Simulation summary

At the DFT-r2SCAN level, Ag substituting for Ir (Ag_Ir) (6-fold site) in cubic scandium iridium germanide Sc4Ir7Ge6 (Im-3m, No. 229) (with 7.14% silver) shows a density of states within about 0.4 eV of the Fermi level of 0.385 states/eV per atom.